First-principles data

Cs<sub>2</sub>Ag<sub>2</sub>ZnHgSe<sub>4</sub> (C222, No. 21); rMS-RPBEl (remark: doubtful: the cell and its end members may not have kept one structure); energy of mixing ΔE<sub>mix</sub> (reference states: CsAgHgSe<sub>2</sub> and CsAgZnSe<sub>2</sub>, both in space group I-4m2) -10.26 meV per atom